compound, system, theory, remark, "interfacial Pb–Rh contact density (Pb in the film, Rh in the electrode) [per nm²]", shortest Pb(film)–Rh(electrode) distance [Å], average Pb(film)–Rh(electrode) contact distance [Å]
shorted MIM structure with rhodium-terminated RhAl(001) plates and a (001)-oriented P4mm PbZr0.5Ti0.5O3 insulator, "17 cation planes thick, ending in PbO, ordered alloy, CsCl-type RhAl strained to fit the film, abrupt single-domain model, at the interface that the polarization points toward", r2SCAN+rVV10, not checked against measurements; the electrode is strained by up to 5.2%, 6.3, 2.57, 2.57